Computed values

| crystal | space group | method | remark | result | experimental value |
|---|---|---|---|---|---|
| ZnK₄AsP | R3m | MACE-MPA-0 (machine-learned potential) | - | G_H 7.74 GPa; Hill Young's modulus E_H 19.77 GPa; maximum zone-centre phonon frequency ω_max of the modelled cell 380.8 cm⁻¹; Voigt-Reuss-Hill Poisson ratio ν_VRH 0.276; speed of sound (longitudinal, polycrystalline) 3.394 km s⁻¹; polycrystalline shear wave velocity 1.887 km s⁻¹ | - |
| InGa2Al3As2P4 | P1 | MACE-MPA-0+D3(BJ) (machine-learned potential) | - | G_H 39.97 GPa; Hill Young's modulus E_H 104.2 GPa; maximum zone-centre phonon frequency ω_max of the modelled cell 418.2 cm⁻¹; formation energy referenced to the Cm phases of InGa₂Al₃P₆ and InGa₂Al₃As₆ -1.959 meV per atom; Voigt-Reuss-Hill Poisson ratio ν_VRH 0.303; Vickers hardness predicted by an empirical model 6.035 GPa | - |
| Al3GaSb4 | P-43m | PET-OMAD-S (machine-learned potential) | - | G_H 28.60 GPa; Hill Young's modulus E_H 71.36 GPa; formation energy referenced to the F4̄3m phases of GaSb and AlSb 2.940 meV per atom; Voigt-Reuss-Hill Poisson ratio ν_VRH 0.248; Vickers hardness predicted by an empirical model 4.319 GPa; speed of sound (longitudinal, polycrystalline) 4.321 km s⁻¹ | - |
| InAlGa₂Y₂N₆ | P1 | PET-MAD-S 1.6+D3(BJ) (machine-learned potential) | - | G_H 62.12 GPa; Hill Young's modulus E_H 164.9 GPa; maximum zone-centre phonon frequency ω_max of the modelled cell 725.5 cm⁻¹; formation energy referenced to the Cc phases of YGaAlN₃ and YGaInN₃ 16.09 meV per atom | - |
| yttrium scandium indium nitride (YSc₃In₂N₆) | C2/m | PET-OMat-S (machine-learned potential) | - | G_H 109.4 GPa; Hill Young's modulus E_H 270.4 GPa | - |
| 3C-silicon carbide | F4̄3m | PBE | - | G_H 187.1 GPa; Hill Young's modulus E_H 434.0 GPa; mixing energy relative to C and Si in the Fd3̄m structure -271.0 meV per atom; Voigt-Reuss-Hill Poisson ratio ν_VRH 0.160; speed of sound (longitudinal, polycrystalline) 12.07 km s⁻¹; polycrystalline shear wave velocity 7.679 km s⁻¹ | shear modulus = 168 GPa (β, ZnS type), Young's modulus = 450 GPa (polycrystal, CVD, average of commercial grades), Poisson's ratio = 0.14 (3C (β)), longitudinal speed of sound = 11.2 km/s (cubic); SiC (phase not stated): transverse speed of sound = 7.27 km/s (approximate) |
| CdMg₂C₃N₆ | C2/m | PET-OMat-S (machine-learned potential) | - | G_H 32.91 GPa; Hill Young's modulus E_H 88.04 GPa; maximum zone-centre phonon frequency ω_max of the modelled cell 2080 cm⁻¹; formation energy referenced to the R3̄m phases of MgCN₂ and CdCN₂ 2.101 meV per atom; Voigt-Reuss-Hill Poisson ratio ν_VRH 0.338; speed of sound (longitudinal, polycrystalline) 6.434 km s⁻¹ | - |
| Sn4Si4C5Ge3 | Pm | PET-OMAD-S (machine-learned potential) | - | G_H 57.03 GPa; Hill Young's modulus E_H 145.3 GPa; Voigt-Reuss-Hill Poisson ratio ν_VRH 0.274; Vickers hardness predicted by an empirical model 8.612 GPa | - |
| Y₄O₄Br₃Cl | I4mm | SevenNet-0 (machine-learned potential) | - | G_H 14.04 GPa; Hill Young's modulus E_H 34.51 GPa; maximum zone-centre phonon frequency ω_max of the modelled cell 583.1 cm⁻¹; Voigt-Reuss-Hill Poisson ratio ν_VRH 0.229 | - |
| RbKBr2 | P4/mmm | SevenNet-l3i5 (machine-learned potential) | - | G_H 6.19 GPa; Hill Young's modulus E_H 16.29 GPa; C11 35.54 GPa; C12 4.20 GPa; C13 4.55 GPa; C33 35.89 GPa | - |
| ordered RbCl₀.₅I₀.₅ | P4/mmm | revPBE+D3(BJ) | - | G_H 8.85 GPa; Hill Young's modulus E_H 22.37 GPa; C11 37.19 GPa; C12 4.65 GPa; C13 5.67 GPa | - |
| Al₂Na₂K₄AsP₃ | Cm | PBE | - | G_H 15.89 GPa; Hill Young's modulus E_H 38.92 GPa; maximum zone-centre phonon frequency ω_max of the modelled cell 365.1 cm⁻¹; formation energy referenced to the Ibam phases of K₂NaAlAs₂ and K₂NaAlP₂ 1.148 meV per atom; Voigt-Reuss-Hill Poisson ratio ν_VRH 0.225; speed of sound (longitudinal, polycrystalline) 4.480 km s⁻¹ | - |
| Mo₃Nb₃C₅N | P31m | SevenNet-l3i5 (machine-learned potential) | - | G_H 92.48 GPa; Hill Young's modulus E_H 243.1 GPa; C11 353.7 GPa; C12 142.7 GPa; C13 135.2 GPa; C33 437.1 GPa | - |
| Al₃NPSb | Cm | MACE-MPA-0 (machine-learned potential) | doubtful: it relaxed to a cell whose proportions differ from the given one's by over 8% | G_H 34.03 GPa; Hill Young's modulus E_H 89.62 GPa; Voigt-Reuss-Hill Poisson ratio ν_VRH 0.317; speed of sound (longitudinal, polycrystalline) 5.885 km s⁻¹; polycrystalline shear wave velocity 3.047 km s⁻¹; Debye temperature (elastic) 382.6 K | - |
| Cd2Al3GaS8 | C2 | SevenNet-0 (machine-learned potential) | - | G_H 19.96 GPa; Hill Young's modulus E_H 50.48 GPa; maximum zone-centre phonon frequency ω_max of the modelled cell 417.9 cm⁻¹; formation energy referenced to the I4̄ phases of CdGa₂S₄ and CdAl₂S₄ 0.386 meV per atom; Voigt-Reuss-Hill Poisson ratio ν_VRH 0.265; speed of sound (longitudinal, polycrystalline) 4.416 km s⁻¹ | - |
| Fe-Pt-Ni compound Fe₂Pt₃Ni₃ | P4mm | MACE-MPA-0 (machine-learned potential) | - | G_H 97.05 GPa; Hill Young's modulus E_H 254.4 GPa; C11 318.5 GPa; C12 171.4 GPa; C13 182.8 GPa; C33 307.2 GPa | - |
| Ge₃SnSi₂N₈ | Pm | PET-OMat-S+D3(BJ) (machine-learned potential) | - | G_H 71.99 GPa; Hill Young's modulus E_H 184.8 GPa; maximum zone-centre phonon frequency ω_max of the modelled cell 971.2 cm⁻¹ | - |
| cobalt nickel phosphide (CoNiP₂) | Pmma | PET-OMat-S (machine-learned potential) | - | G_H 71.53 GPa; Hill Young's modulus E_H 189.0 GPa; maximum zone-centre phonon frequency ω_max of the modelled cell 383.5 cm⁻¹; Voigt-Reuss-Hill Poisson ratio ν_VRH 0.321; speed of sound (longitudinal, polycrystalline) 6.667 km s⁻¹; polycrystalline shear wave velocity 3.422 km s⁻¹ | - |
| GaIn₃P₂As₂ | Pm | PBEsol | - | G_H 31.03 GPa; Hill Young's modulus E_H 79.87 GPa; formation energy referenced to the Pmn21 phases of In₂PAs and Ga₂PAs 21.32 meV per atom; Voigt-Reuss-Hill Poisson ratio ν_VRH 0.287; Vickers hardness predicted by an empirical model 4.686 GPa; speed of sound (longitudinal, polycrystalline) 4.495 km s⁻¹ | - |
| Fe-Pt-Pd compound Fe₂PtPd | Pmmm | MACE-MPA-0 (machine-learned potential) | - | G_H 80.54 GPa; Hill Young's modulus E_H 211.3 GPa; Voigt-Reuss-Hill Poisson ratio ν_VRH 0.312; speed of sound (longitudinal, polycrystalline) 4.915 km s⁻¹; polycrystalline shear wave velocity 2.571 km s⁻¹; Debye temperature (elastic) 354.6 K | - |
| Zr₆CN₅ | P3̄m1 | PET-OMat-S (machine-learned potential) | - | G_H 135.1 GPa; Hill Young's modulus E_H 339.7 GPa; C11 407.7 GPa; C12 136.4 GPa; C13 156.7 GPa; C33 380.4 GPa | - |
| Al₄GaAsP₄ | I4̄ | GFN1-xTB (tight binding) | - | G_H 36.45 GPa; Hill Young's modulus E_H 93.07 GPa; C11 110.2 GPa; C12 44.72 GPa; C13 53.23 GPa; C33 102.5 GPa | - |
| PdPt2Au2Ag | Amm2 | PET-OMat-S (machine-learned potential) | - | G_H 40.84 GPa; Hill Young's modulus E_H 113.0 GPa; maximum zone-centre phonon frequency ω_max of the modelled cell 172.2 cm⁻¹; formation energy referenced to the Amm2 phases of Pt₃Au₂Ag and Pd₃Au₂Ag 4.624 meV per atom | - |
| cadmium tin antimonide (CdSnSb₂) | P3m1 | PET-OMat-S (machine-learned potential) | - | G_H 12.41 GPa; Hill Young's modulus E_H 33.33 GPa; C11 56.88 GPa; C12 37.15 GPa; C13 17.96 GPa; C33 59.93 GPa | - |